First-principles data

1. bcc Cs, biaxially strained by +3% in the (111) plane: SevenNet-l3i5 (machine-learned potential) (remark: doubtful: the result may have an error that comes from the set-up or the analysis) strain-induced change in total energy 0.000 meV atom⁻¹, half-trace of the in-plane stress tensor (compression negative) 0.000 GPa
2. ZnMgO2 (R3m, no. 160), uniaxially strained by +2.4% along [11-20]: PBE strain-induced change in total energy 2.474 meV atom⁻¹, longitudinal stress in uniaxial tension (+) or compression (−) 2.709 GPa
3. MgNaAs (P4/nmm, no. 129), biaxially strained by -2.4% in the (001) plane: PBE strain-induced change in total energy 6.960 meV atom⁻¹, half-trace of the in-plane stress tensor (compression negative) -1.947 GPa
4. chalcopyrite InCuSe2, uniaxially strained by +2.25% along [110]: PBEsol+D3(BJ) strain-induced change in total energy 2.103 meV atom⁻¹, longitudinal stress in uniaxial tension (+) or compression (−) 1.363 GPa
5. cubic perovskite ZnRbF3, +0.75% shear, axes [110] and [001]: PBE strain-induced change in total energy 0.098 meV atom⁻¹, shear stress 0.277 GPa
6. Chevrel phase CaMo6S8, uniaxially strained by -1.6% along [0001]: PBEsol strain-induced change in total energy 2.915 meV atom⁻¹, longitudinal stress in uniaxial tension (+) or compression (−) -3.207 GPa
7. β′-ZnAg, [110] axis strained by +2.25%, remaining dimensions unchanged: PBEsol (remark: doubtful: the k-mesh, or the interpolation on it, may be too coarse) strain-induced change in total energy 2.494 meV atom⁻¹, longitudinal stress in uniaxial tension (+) or compression (−) 3.563 GPa
8. zinc-blende AlP (F-43m), +3.6% uniaxial strain along [110]: GFN1-xTB (tight binding) strain-induced change in total energy 7.843 meV atom⁻¹, longitudinal stress in uniaxial tension (+) or compression (−) 3.196 GPa
9. NbZrHfN3 (I4mm, no. 107), under biaxial strain of +1.6% in the (001) plane, other dimensions fixed: SevenNet-l3i5 (machine-learned potential) strain-induced change in total energy 11.98 meV atom⁻¹, half-trace of the in-plane stress tensor (compression negative) 9.863 GPa
10. Ni2PtFe (Pmm2, no. 25), [100] axis strained by +1.5%, remaining dimensions unchanged: EAM (force field) strain-induced change in total energy 1.802 meV atom⁻¹, longitudinal stress in uniaxial tension (+) or compression (−) 3.264 GPa
11. AlTlSe2 (I4/mcm, no. 140), under biaxial strain of +2.25% in the (100) plane, other dimensions fixed: LDA strain-induced change in total energy 7.157 meV atom⁻¹, half-trace of the in-plane stress tensor (compression negative) 2.087 GPa
12. HfSi2N4 (R3m, no. 160), biaxially strained by -3% in the (11-20) plane: PBEsol (remark: doubtful) strain-induced change in total energy 16.75 meV atom⁻¹